DFT results

r2SCAN gives RhNi2Co (I-4m2) an electron occupation of the 3d subshell per cobalt atom of 7.6, a centre of gravity of the occupied Co 3d states with respect to the Fermi energy of -3.04 eV, an electron occupation of the 3d subshell per nickel atom of 8.8, a centre of gravity of the occupied Ni 3d states with respect to the Fermi energy of -2.24 eV, an electron occupation of the 4d subshell per rhodium atom of 8.4 and a centre of gravity of the occupied Rh 4d states with respect to the Fermi energy of -3.20 eV. r2SCAN gives Al3Cu2Ce (P6/mmm) an electron occupation of the 3p subshell per aluminum atom of 2.4 and a centre of gravity of the occupied Al 3p states with respect to the Fermi energy of -3.38 eV. r2SCAN predicts that PtRhW2 (Cmmm) has an electron occupation of the 5d subshell per tungsten atom of 4.9, a centre of gravity of the occupied W 5d states with respect to the Fermi energy of -3.27 eV, an electron occupation of the 4d subshell per rhodium atom of 8.2, a centre of gravity of the occupied Rh 4d states with respect to the Fermi energy of -3.43 eV, an electron occupation of the 5d subshell per platinum atom of 8.7 and a centre of gravity of the occupied Pt 5d states with respect to the Fermi energy of -4.89 eV. r2SCAN+rVV10 predicts that C16H8N6 (P2_1/c) has an electron occupation of the 2p subshell per carbon atom of 2.7, an occupied C 2p band center relative to the valence band maximum of -5.14 eV, an electron occupation of the 1s subshell per hydrogen atom of 0.7, an occupied H 1s band center relative to the valence band maximum of -6.04 eV, an electron occupation of the 2p subshell per nitrogen atom of 3.2 and an occupied N 2p band center relative to the valence band maximum of -3.98 eV. r2SCAN gives ZnY2As (Amm2) an electron occupation of the 4p subshell per arsenic atom of 4.0 and a centre of gravity of the occupied As 4p states with respect to the Fermi energy of -3.48 eV. r2SCAN predicts that SnGa6In5 (C2/m) has an electron occupation of the 5s subshell per indium atom of 1.2, a centre of gravity of the occupied In 5s states with respect to the Fermi energy of -4.64 eV, an electron occupation of the 5p subshell per indium atom of 1.7, a centre of gravity of the occupied In 5p states with respect to the Fermi energy of -4.18 eV, an electron occupation of the 4s subshell per gallium atom of 1.4 and a centre of gravity of the occupied Ga 4s states with respect to the Fermi energy of -5.05 eV. r2SCAN predicts that Ir2Rb3H9 (P6_3/mmc) has an electron occupation of the 4p subshell per rubidium atom of 6.0, an occupied Rb 4p band center relative to the valence band maximum of -10.49 eV, an electron occupation of the 5d subshell per iridium atom of 8.1, an occupied Ir 5d band center relative to the valence band maximum of -1.79 eV, an electron occupation of the 1s subshell per hydrogen atom of 1.2 and an occupied H 1s band center relative to the valence band maximum of -3.27 eV. r2SCAN+rVV10 gives Rh2Ba2GeSi (P4mm) an electron occupation of the 4p subshell per germanium atom of 3.2, a centre of gravity of the occupied Ge 4p states with respect to the Fermi energy of -2.98 eV, an electron occupation of the 3p subshell per silicon atom of 3.1 and a centre of gravity of the occupied Si 3p states with respect to the Fermi energy of -3.09 eV. r2SCAN+rVV10 gives C4H4Li2O6 (dilithium tartrate) (P2_1/c) an electron occupation of the 1s subshell per hydrogen atom of 0.5, an occupied H 1s band center relative to the valence band maximum of -5.76 eV, an electron occupation of the 2p subshell per carbon atom of 2.2, an occupied C 2p band center relative to the valence band maximum of -5.67 eV, an electron occupation of the 2p subshell per oxygen atom of 4.8 and an occupied O 2p band center relative to the valence band maximum of -3.27 eV. r2SCAN predicts that PtIrRh (I4mm) has an electron occupation of the 4d subshell per rhodium atom of 8.1, a centre of gravity of the occupied Rh 4d states with respect to the Fermi energy of -3.25 eV, an electron occupation of the 5d subshell per iridium atom of 7.8, a centre of gravity of the occupied Ir 5d states with respect to the Fermi energy of -3.77 eV, an electron occupation of the 5d subshell per platinum atom of 8.9 and a centre of gravity of the occupied Pt 5d states with respect to the Fermi energy of -3.96 eV. r2SCAN+U gives Sr2Ca2Bi2Cu3O10 (I4/mmm) an electron occupation of the 6s subshell per bismuth atom of 1.7, a centre of gravity of the occupied Bi 6s states with respect to the Fermi energy of -10.59 eV, an electron occupation of the 6p subshell per bismuth atom of 1.6, a centre of gravity of the occupied Bi 6p states with respect to the Fermi energy of -4.41 eV, an electron occupation of the 3d subshell per copper atom of 9.2 and a centre of gravity of the occupied Cu 3d states with respect to the Fermi energy of -4.13 eV. r2SCAN+rVV10 gives C8H9NS (P21/c) an electron occupation of the 2p subshell per carbon atom of 2.8, an occupied C 2p band center relative to the valence band maximum of -4.84 eV, an electron occupation of the 1s subshell per hydrogen atom of 0.6, an occupied H 1s band center relative to the valence band maximum of -5.84 eV, an electron occupation of the 2p subshell per nitrogen atom of 3.9 and an occupied N 2p band center relative to the valence band maximum of -6.46 eV. r2SCAN predicts that Mn3Ta3N (I4_1md) has an electron occupation of the 5d subshell per tantalum atom of 3.9, a centre of gravity of the occupied Ta 5d states with respect to the Fermi energy of -2.76 eV, an electron occupation of the 3d subshell per manganese atom of 5.7, a centre of gravity of the occupied Mn 3d states with respect to the Fermi energy of -2.85 eV, an electron occupation of the 2p subshell per nitrogen atom of 4.1 and a centre of gravity of the occupied N 2p states with respect to the Fermi energy of -6.49 eV. r2SCAN predicts that NiNbSrAs2 (I-4m2) has an electron occupation of the 4d subshell per niobium atom of 4.5, a centre of gravity of the occupied Nb 4d states with respect to the Fermi energy of -2.96 eV, an electron occupation of the 3d subshell per nickel atom of 8.9, a centre of gravity of the occupied Ni 3d states with respect to the Fermi energy of -1.91 eV, an electron occupation of the 4s subshell per arsenic atom of 1.6 and a centre of gravity of the occupied As 4s states with respect to the Fermi energy of -11.75 eV. r2SCAN predicts that AgYbSi (P-62m) has an electron occupation of the 5d subshell per ytterbium atom of 2.1, a centre of gravity of the occupied Yb 5d states with respect to the Fermi energy of -3.10 eV, an electron occupation of the 4f subshell per ytterbium atom of 13.5, a centre of gravity of the occupied Yb 4f states with respect to the Fermi energy of -0.76 eV, an electron occupation of the 4d subshell per silver atom of 9.7 and a centre of gravity of the occupied Ag 4d states with respect to the Fermi energy of -5.09 eV. r2SCAN predicts that CaScRh (P4/nmm) has an electron occupation of the 3d subshell per scandium atom of 1.8, a centre of gravity of the occupied Sc 3d states with respect to the Fermi energy of -2.17 eV, an electron occupation of the 4d subshell per rhodium atom of 8.7 and a centre of gravity of the occupied Rh 4d states with respect to the Fermi energy of -2.51 eV. r2SCAN predicts that ordered Ba0.0625Sr0.75Ca0.1875 (P4/mmm) has an electron occupation of the 5p subshell per barium atom of 6.0 and a centre of gravity of the occupied Ba 5p states with respect to the Fermi energy of -14.73 eV. r2SCAN predicts that Zr7S12 (P-1) has an electron occupation of the 4d subshell per zirconium atom of 2.8, an electron occupation of the 3p subshell per sulfur atom of 4.6 and a centre of gravity of the occupied S 3p states with respect to the Fermi energy of -3.98 eV. r2SCAN gives CaPd3F9 (Cc) an electron occupation of the 4d subshell per palladium atom of 8.2, an occupied Pd 4d band center relative to the valence band maximum of -2.01 eV, an electron occupation of the 2p subshell per fluorine atom of 5.6 and an occupied F 2p band center relative to the valence band maximum of -4.08 eV. r2SCAN predicts that PtPd7Mn4 (P-1) has an electron occupation of the 3d subshell per manganese atom of 5.4, a centre of gravity of the occupied Mn 3d states with respect to the Fermi energy of -3.24 eV, an electron occupation of the 4d subshell per palladium atom of 9.4, a centre of gravity of the occupied Pd 4d states with respect to the Fermi energy of -2.91 eV, an electron occupation of the 5d subshell per platinum atom of 9.1 and a centre of gravity of the occupied Pt 5d states with respect to the Fermi energy of -3.08 eV. r2SCAN gives Eu2OsH6 (Fm-3m) an electron occupation of the 1s subshell per hydrogen atom of 1.1 and an occupied H 1s band center relative to the valence band maximum of -5.65 eV. r2SCAN predicts that AlNiCu2 (P4/mmm) has an electron occupation of the 3d subshell per copper atom of 9.7, a centre of gravity of the occupied Cu 3d states with respect to the Fermi energy of -3.61 eV, an electron occupation of the 3d subshell per nickel atom of 9.0, a centre of gravity of the occupied Ni 3d states with respect to the Fermi energy of -2.02 eV, an electron occupation of the 3p subshell per aluminum atom of 2.6 and a centre of gravity of the occupied Al 3p states with respect to the Fermi energy of -4.45 eV. r2SCAN predicts that AuZrHfC (R3m) has an electron occupation of the 2p subshell per carbon atom of 3.3 and a centre of gravity of the occupied C 2p states with respect to the Fermi energy of -3.38 eV. r2SCAN predicts that Bi3O10As2 (P-1) has an electron occupation of the 4p subshell per arsenic atom of 1.2, an occupied As 4p band center relative to the valence band maximum of -4.80 eV, an electron occupation of the 2p subshell per oxygen atom of 5.0 and an occupied O 2p band center relative to the valence band maximum of -2.49 eV. r2SCAN gives AlCo6Fe5 (Immm) an electron occupation of the 3d subshell per iron atom of 6.6, a centre of gravity of the occupied Fe 3d states with respect to the Fermi energy of -3.49 eV, an electron occupation of the 3d subshell per cobalt atom of 7.8, a centre of gravity of the occupied Co 3d states with respect to the Fermi energy of -2.75 eV, an electron occupation of the 3p subshell per aluminum atom of 2.8 and a centre of gravity of the occupied Al 3p states with respect to the Fermi energy of -4.12 eV. r2SCAN gives Fe8V4Y (I4/mmm) an electron occupation of the 4d subshell per yttrium atom of 2.4, a centre of gravity of the occupied Y 4d states with respect to the Fermi energy of -2.34 eV, an electron occupation of the 3d subshell per vanadium atom of 3.9, a centre of gravity of the occupied V 3d states with respect to the Fermi energy of -2.11 eV, an electron occupation of the 3d subshell per iron atom of 6.8 and a centre of gravity of the occupied Fe 3d states with respect to the Fermi energy of -2.63 eV. r2SCAN gives olivine-type CaYGaO4 (Pnma) an electron occupation of the 2p subshell per oxygen atom of 5.1 and an occupied O 2p band center relative to the valence band maximum of -1.31 eV. r2SCAN+U gives In2VF6 (P21/c) an electron occupation of the 5s subshell per indium atom of 1.2, an occupied In 5s band center relative to the valence band maximum of -3.68 eV, an electron occupation of the 5p subshell per indium atom of 0.7, an occupied In 5p band center relative to the valence band maximum of -4.75 eV, an electron occupation of the 3d subshell per vanadium atom of 2.9 and an occupied V 3d band center relative to the valence band maximum of -3.50 eV. r2SCAN gives ZnIr2Co (R3m) an electron occupation of the 3d subshell per cobalt atom of 7.6, a centre of gravity of the occupied Co 3d states with respect to the Fermi energy of -2.89 eV, an electron occupation of the 5d subshell per iridium atom of 8.1, a centre of gravity of the occupied Ir 5d states with respect to the Fermi energy of -3.43 eV, an electron occupation of the 3d subshell per zinc atom of 10 and a centre of gravity of the occupied Zn 3d states with respect to the Fermi energy of -7.63 eV. r2SCAN+rVV10 predicts that K2PuS3 (C2/m) has an electron occupation of the 3p subshell per potassium atom of 6.0, an occupied K 3p band center relative to the valence band maximum of -13.01 eV, an electron occupation of the 6d subshell per plutonium atom of 2.4, an electron occupation of the 5f subshell per plutonium atom of 5.0, an occupied Pu 5f band center relative to the valence band maximum of -1.26 eV and an electron occupation of the 3p subshell per sulfur atom of 4.7. r2SCAN gives PbP6N12H4 (Fmm2) an electron occupation of the 2p subshell per nitrogen atom of 4.3, an occupied N 2p band center relative to the valence band maximum of -4.15 eV, an electron occupation of the 1s subshell per hydrogen atom of 0.4 and an occupied H 1s band center relative to the valence band maximum of -7.83 eV. r2SCAN gives TlHf2C MAX phase an electron occupation of the 5d subshell per hafnium atom of 2.9, an electron occupation of the 6s subshell per thallium atom of 1.3, a centre of gravity of the occupied Tl 6s states with respect to the Fermi energy of -6.62 eV, an electron occupation of the 6p subshell per thallium atom of 2.2, a centre of gravity of the occupied Tl 6p states with respect to the Fermi energy of -2.58 eV and an electron occupation of the 2p subshell per carbon atom of 3.3.